With r2SCAN+U+rVV10, we obtain for CuZn(OH)₃Cl (space group P2₁/m, no. 11) an avg. Bader charge (Cu) of 1.22 e, an avg. Bader charge (Zn) of 1.39 e, an avg. Bader charge (O) of -1.22 e, an avg. Bader charge (H) of 0.59 e and an avg. Bader charge (Cl) of -0.73 e.
With DFT-r2SCAN, we obtain for Mg₂Hf₃Pt₃ (space group P6₃/mcm, no. 193) an avg. Bader charge (Mg) of 1.57 e, an avg. Bader charge (Hf) of 1.56 e and an avg. Bader charge (Pt) of -2.61 e.
Calculations on Rb₂CdP₂O₇ (space group P2₁/c, no. 14) with DFT-r2SCAN yield an avg. Bader charge (Rb) of 0.90 e, an avg. Bader charge (Cd) of 1.41 e, an avg. Bader charge (P) of 3.85 e and an avg. Bader charge (O) of -1.56 e.
Calculations on double perovskite Nd₂CoMnO₆ with r2SCAN+U yield an avg. Bader charge (Nd) of 2.22 e, an avg. Bader charge (Co) of 1.41 e, an avg. Bader charge (Mn) of 1.97 e and an avg. Bader charge (O) of -1.30 e.
Calculations on RhPdAuSn (space group F-43m, no. 216) with DFT-r2SCAN yield an avg. Bader charge (Rh) of -0.30 e, an avg. Bader charge (Pd) of -0.23 e, an avg. Bader charge (Au) of -0.29 e and an avg. Bader charge (Sn) of 0.83 e.
Calculations on La₂ZrPt₄Ge₃ (space group P-4m2, no. 115) with DFT-r2SCAN yield an avg. Bader charge (La) of 1.61 e, an avg. Bader charge (Zr) of 1.56 e, an avg. Bader charge (Pt) of -1.27 e and an avg. Bader charge (Ge) of 0.10 e.
Calculations on Hf₄N₃ (space group I4/mmm, no. 139) with DFT-r2SCAN yield an avg. Bader charge (Hf) of 1.52 e and an avg. Bader charge (N) of -2.03 e.
Calculations on Ni12GaAs3 (space group P4/mmm) with DFT-r2SCAN yield an avg. Bader charge (Ni) of 0.00 e, an avg. Bader charge (Ga) of 0.44 e and an avg. Bader charge (As) of -0.15 e.
With DFT-r2SCAN, we obtain for PrMg₁₂ (space group I4/mmm, no. 139) an avg. Bader charge (Pr) of 1.11 e and an avg. Bader charge (Mg) of 0.61 e.
Calculations on NbCo (space group Pnma) with DFT-r2SCAN yield an avg. Bader charge (Nb) of 0.94 e and an avg. Bader charge (Co) of -0.94 e.
With r2SCAN+rVV10, we obtain for TlAgRe₂O₈ (space group C2/m, no. 12) an avg. Bader charge (Tl) of 0.91 e, an avg. Bader charge (Ag) of 0.81 e, an avg. Bader charge (Re) of 2.89 e and an avg. Bader charge (O) of -0.94 e.
Calculations on ScOsB₂ (space group Pnma, no. 62) with DFT-r2SCAN yield an avg. Bader charge (Sc) of 1.62 e, an avg. Bader charge (Os) of -0.59 e and an avg. Bader charge (B) of -0.52 e.
With DFT-r2SCAN, we obtain for TiNi₄P₂ (space group P4₂/mnm, no. 136) an avg. Bader charge (Ti) of 1.54 e, an avg. Bader charge (Ni) of -0.02 e and an avg. Bader charge (P) of -0.73 e.
Calculations on Sc₂Mg₃Ag₃ (space group R3m, no. 160) with DFT-r2SCAN yield an avg. Bader charge (Sc) of 1.44 e, an avg. Bader charge (Mg) of 1.26 e and an avg. Bader charge (Ag) of -2.22 e.
With DFT-r2SCAN, we obtain for La₃Ta₂N₆ (space group I4/mmm, no. 139) an avg. Bader charge (La) of 1.88 e, an avg. Bader charge (Ta) of 2.32 e and an avg. Bader charge (N) of -1.72 e.
Calculations on Ba₂TaMoN₅ (space group Cmc2₁, no. 36) with DFT-r2SCAN yield an avg. Bader charge (Ba) of 1.48 e, an avg. Bader charge (Ta) of 2.41 e, an avg. Bader charge (Mo) of 2.14 e and an avg. Bader charge (N) of -1.50 e.